a 4-atom Cu cluster on bare monoclinic WO3(001), lowest form found, unreacted with the surface | r²SCAN+rVV10 (remark: this method missed its lab check; the flat form isn't level) | binding energy per atom against isolated adatoms (positive if bound) -0.34 eV | energy to detach one atom as an isolated adatom -0.29 eV | energy per atom relative to the bulk metal 0.98 eV | binding energy per atom against free atoms (positive if bound) 3.16 eV | energy to split into adsorbed clusters of 2 and 2 atoms 0.17 eV
zinc-blende gallium monophosphide, point defect Ti_Ga, charge -1, spin 1, about Td symmetry, nucleus: Ti with 4 P at 2.45 Å, part of the defect and with the most spin | PBEsol on HSE06 geometries (remark: transition-metal guests' couplings missed their lab check; the orbital term is left out, and may be large) | axial ⁴⁷Ti hyperfine coupling b (A∥ = a + 2b) 0.00 MHz
diamond cubic elemental silicon, Bi_Si-Au_Si pair, net spin 3 μB at charge +1 and 2 μB at charge 0, in a metastable form at charge 0 | HISS + one-dimensional multiphonon theory with HSE06 coupling (remark: the spin is unsure; from an extrapolated curve; such values missed their lab check badly, and real capture can be far faster) | direct multiphonon capture cross-section at 300 K (hole capture at charge 0) 4.1e-17 cm²
O DB with two Al back bonds near the amorphous Al2O3/monolayer WSe2 interface, 1.3 Å into the amorphous Al2O3 from interface 1, total charge 0, reaction: O-H → bare O + H on a nearby anion | HISS + transition-state theory with a kT/h prefactor (remark: one path at one site in one model; may include a change elsewhere in the stack; not checked against measurements) | log10 of the zero-point-corrected forward rate per second (at 125 °C) 7.0 | log10 of the zero-point-corrected forward rate per second (at 400 °C) 9.7 | log10 of the zero-point-corrected reverse rate per second (at 125 °C) 8.3 | log10 of the zero-point-corrected reverse rate per second (at 400 °C) 10.4
a Ge dangling bond (backed by two Si and one Ge) with B in place of the Ge near the interface of SiO2 on relaxed Si0.25Ge0.75(001), 1.4 Å into the Si0.25Ge0.75 from interface 1 | HSE (remark: one site in one model; this method missed its lab check) | isotropic B-11 hyperfine coupling of the atom with the most spin (charge state -1) 54.9 MHz
clean GaAs(001)-c(4×4)β, strained by −3.0% in its plane, neutral P atom on As's site, 1.20 nm² cell | RPBE//r²SCAN+rVV10 (remark: r2SCAN+rVV10 missed its lab check) | segregation energy from the eighth atomic layer to the top atomic layer (negative if favourable) 0.48 eV | segregation energy from the eighth atomic layer to the second atomic layer (a fourfold site next to two anions) (negative if favourable) 0.12 eV | segregation energy from the eighth atomic layer to the second atomic layer (a threefold site next to one anion) (negative if favourable) 0.29 eV | segregation energy from the eighth atomic layer to the fourth atomic layer (negative if favourable) -0.08 eV | segregation energy from the eighth atomic layer to the sixth atomic layer (negative if favourable) 0.00 eV
clean (110) surface of GaAs, reaction PH3(g) → PH2* + H* (dissociative adsorption; PH2 goes to the Ga atom and H to the As atom) at two top atoms that face each other across a trough (bare Ga and bare As), 1.35 nm² cell | r²SCAN+rVV10 | length of the new P-Ga bond in the product 2.35 Å | length of the new H-As bond in the product 1.51 Å
single Al atom adsorbed at the B step edge (triangular microfacet) of Ag(111) | transition-state theory on r²SCAN+rVV10 (remark: this method missed its lab check on barriers; the adatom is metastable, as it's lower once it enters or rearranges the surface; only a scale, as the barrier is under 3 kT) | rate per path of hopping on the terrace (25 °C) 5.9e+11 s⁻¹ | rate per path of hopping on the terrace (100 °C) 8e+11 s⁻¹ | rate per path of hopping on the terrace (250 °C) 1.1e+12 s⁻¹ | rate per path of hopping on the terrace (400 °C) 1.4e+12 s⁻¹
Al2O3/Si(001) interface, O atom (bonded to 2 Si at 1.65 to 1.67 Å with an angle of 146°; 2.0 Å from the defect's centre; 0.1 Å into the Si from the interface) at a Si dangling bond (backed by two Si and one O) with added F (charge 0; 0.2 Å into the Si from the interface) in a stack | r²SCAN ΔSCF on HSE06 geometries (remark: atoms' shifts narrowly missed their lab check; one small model of the interface; includes this model's interface dipole) | core-level O 1s binding-energy shift (relative to the mean line inside the amorphous Al2O3 without the defect) -0.22 eV
W_Ta in ε-TaN(10-11) (N termination, site depth 3.7 Å) | rev-vdW-DF2 (remark: this method missed its lab check on pure metals) | substitution energy (W taken from solid W, Ta returned to solid Ta) 2.19 eV
gas-phase ligand exchange NbH3Cp2 + Al(CH3)3 → NbH3(CH3)Cp + Al(CH3)2Cp | transition-state theory with Eckart tunneling on PW6B95-D3(BJ)//ωB97X-D3(BJ) (remark: not checked against measurements; one step's saddle wasn't found in DFT) | log10 of the rate constant in cm³ molecule⁻¹ s⁻¹ (100 °C, high-pressure limit) -37.4 | log10 of the rate constant in cm³ molecule⁻¹ s⁻¹ (200 °C, high-pressure limit) -31.4 | log10 of the rate constant in cm³ molecule⁻¹ s⁻¹ (300 °C, high-pressure limit) -28.3 | log10 of the rate constant in cm³ molecule⁻¹ s⁻¹ (400 °C, high-pressure limit) -26.3
TiSi [Pnma], interstitial I, another low site, I takes a site of Si and pushes that atom out, I next to 7 Ti and 3 Si, host Si displaced off the lattice sites, 0.24 Å from the nearest ideal Si site | r²SCAN (remark: not checked against measurements; the lowest interstitial has a host atom off its site, which may take a high barrier to reach; the small cell strains the interstitial, raising its energy) | relative energy (above r2SCAN's most stable site, which has I next to 7 Ti and 4 Si, host Si displaced off the lattice sites; without zero-point energy) 0.12 eV